Calculated properties

formula, symmetry, case, functional, calculated band gap [eV], expt.
Sr₂TeCl₂, "P-3m1, #164", start: r²SCAN, GW (G0W0@r²SCAN), 5.02, -
potassium trichloride, "Pa-3, #205", -, DD-r²SCANH, 5.71, -
wurtzite GeSi, "P6₃mc, #186", -, HSE06 hybrid DFT, 0.97, "Si0.5Ge0.5 (alloy, amorphous): optical gap = 1.45 eV (film, hydrogenated a-Si,Ge:H, about 50 at.% Ge, glow discharge, Tauc plot)"
Cs₃BN₂, "I4/mmm, #139", -, r²SCAN+rVV10, 1.81, -